Calculations on La3Mn2C6 (P63/m) with r2SCAN yield an electrons per atom (filled shells, La 5d) of 1.9, a band centre from the Fermi level (filled shells, La 5d) of -3.23 eV, an electrons per atom (filled shells, La 4f) of 0.2, a band centre from the Fermi level (filled shells, La 4f) of -2.18 eV, an electrons per atom (filled shells, Mn 3d) of 5.6 and a band centre from the Fermi level (filled shells, Mn 3d) of -2.68 eV.
Calculations on GaInTe3 (No. 14) with r2SCAN+rVV10 yield an electrons per atom (filled shells, Te 5s) of 1.7, a band centre from the valence band top (filled shells, Te 5s) of -10.72 eV, an electrons per atom (filled shells, Te 5p) of 4.3 and a band centre from the valence band top (filled shells, Te 5p) of -2.25 eV.
With r2SCAN, we obtain for Sn8AlLa4 (No. 25) an electrons per atom (filled shells, Sn 5s) of 1.4, a band centre from the Fermi level (filled shells, Sn 5s) of -7.07 eV, an electrons per atom (filled shells, Sn 5p) of 2.6 and a band centre from the Fermi level (filled shells, Sn 5p) of -2.32 eV.
With r2SCAN, we obtain for Rh4MnCa2As3 (No. 115) an electrons per atom (filled shells, As 4p) of 3.8 and a band centre from the Fermi level (filled shells, As 4p) of -4.38 eV.
With r2SCAN, we obtain for TaVCrRu (P4mm) an electrons per atom (filled shells, Ta 5d) of 3.9, a band centre from the Fermi level (filled shells, Ta 5d) of -3.00 eV, an electrons per atom (filled shells, V 3d) of 3.8, a band centre from the Fermi level (filled shells, V 3d) of -2.26 eV, an electrons per atom (filled shells, Cr 3d) of 5.3 and a band centre from the Fermi level (filled shells, Cr 3d) of -1.80 eV.
With r2SCAN, we obtain for Pd2Ni2Ti2HfAs4 (No. 6) an electrons per atom (filled shells, Hf 5d) of 3.2, a band centre from the Fermi level (filled shells, Hf 5d) of -3.34 eV, an electrons per atom (filled shells, Ti 3d) of 2.9, a band centre from the Fermi level (filled shells, Ti 3d) of -2.28 eV, an electrons per atom (filled shells, Ni 3d) of 8.9 and a band centre from the Fermi level (filled shells, Ni 3d) of -2.15 eV.
Calculations on spinel MgY2Te4 with r2SCAN+rVV10 yield an electrons per atom (filled shells, Y 4d) of 1.8, an electrons per atom (filled shells, Te 5s) of 1.7, a band centre from the valence band top (filled shells, Te 5s) of -10.29 eV, an electrons per atom (filled shells, Te 5p) of 4.8 and a band centre from the valence band top (filled shells, Te 5p) of -1.85 eV.
Calculations on In3Au5Ba2 (No. 115) with r2SCAN yield an electrons per atom (filled shells, In 5p) of 2.4 and a band centre from the Fermi level (filled shells, In 5p) of -2.78 eV.